Crystal  Symmetry  Theory  Theoretical bandgap [eV]
CN3Nb4Ru4  P-1, #2  DFT-HSE06  0.00